Simulation summary

## α-quartz SiO2(0001) with 9.7 geminal silanols per nm², surface O atom (bonded to Si, and to Al of the adsorbate; level with the adsorbate-free surface's top heavy atom) beside reacted Al(NMe2)3 (turned into C6H20AlN3 (with H2 from the slab, on O)), coverage 0.70 per nm²
r2SCAN+rVV10 results
remark: other products may be lower
bond length O-Si: 1.61 Å
bond length O-Al (to the adsorbate): 1.71 Å